Task: estimate the DFT-r2SCAN result for tetragonal Sr2K5O2 (space group P4/mmm) (wavelength: 633, thickness: 10).
Answer: minimum plasma frequency over polarization directions 0.52 eV, ratio of the two largest principal plasma energies (smaller/larger) 1, reflectance at 633 nm 91 %, plasmonic figure of merit −ε′/ε″ at 633 nm 10.00, L* colour parameter 94 and a* (CIE 1976 L*a*b*) -5